Computed values

## hydroxylated (101) face of α-cristobalite SiO₂ with 4.9 OH nm⁻² present as single silanols, band of the antisymmetric N-C stretch of CH3 bonded to N (mixed with the rock of CH3 bonded to N; the lower in wavenumber of 2 such; one mode per cell) at the reacting site after the step O-Mo(NMe2)3* → O-MoH(NMe2)2* + MeN=CH2 (earlier: Mo(NMe2)4 binds at O-H and loses NMe2 as HNMe2), 1.6 nm² surface cell
rev-vdW-DF2 results
remark: such values missed their lab check in r2SCAN+rVV10; the product may have lower forms
harmonic wavenumber: 987 cm-1